Computed values

Task: estimate the r²SCAN result for the fcc Cu Σ5(310)[001] symmetric tilt grain boundary with substitutional Mg (0.20 nm² of GB area per Mg atom, stretched perpendicular to the GB plane at 0 K, in-plane lattice parameters fixed, bicrystal of 40 sites, 3.6 Å minimum width, GBs 12 Å apart, strain measured from the undoped bicrystal length, tension taken as positive).
Answer: tensile stress at 0% strain -2.2 GPa, tensile stress at 3% strain 3.2 GPa, tensile stress at 6% strain 7.3 GPa, tensile stress at 9% strain 11.0 GPa, tensile stress at 12% strain 13.7 GPa and tensile stress at 15% strain 15.3 GPa